First-principles data

PET-OMat-S (machine-learned potential) run on CrB-type NbB, Al at the B position, substituted fraction x = 1/14 finished: energy of substitution = 2.48 eV
DFT-PBEsol run on InGaAl2P4 (space group I-42m), Sn substituting for Al, 1 in 16 (remark: doubtful) finished: energy of substitution = 1.97 eV
r2SCAN+rVV10 run on RhPdNiAl (space group F-43m), neutral Pd antisite on the Al site, vs. pure elements, 32 atoms/cell (remark: doubtful: it includes the strain energy of another functional's geometry) finished: ΔEf = 2.38 eV
r2SCAN+D3(BJ) run on Ti2PdZn (space group F-43m), Ga at the Zn position, substituted fraction x = 1/8 finished: density of states within about 0.4 eV of the Fermi energy = 0.703 states/eV per atom, spin polarization near the Fermi level = 58.25 %, net spin magnetisation per cell = 19.45 Bohr magnetons, largest atomic spin magnetic moment = 1.284 Bohr magnetons
DFT-r2SCAN run on delafossite CuGaO2, P at the Cu position, with 14.3% phosphorus finished: calculated ε(lowest unoccupied) − ε(highest occupied) = 0.000 eV
r2SCAN+SOC run on Mg2ScAu4Al (space group R-3m), neutral Sc antisite on the Mg site, 32-atom supercell finished: density of states within about 0.4 eV of the Fermi energy = 0.348 states/eV per atom
DFT-PBEsol run on IrGaO4 (space group I4_1md) finished: E_f = -1.28 eV atom⁻¹
HISS run on Co3Ni (0001) (space group P6_3/mmc), 7.9 Å thick film (remark: doubtful: it includes the strain energy of another functional's geometry) finished: surface formation energy = 0.71 J m⁻²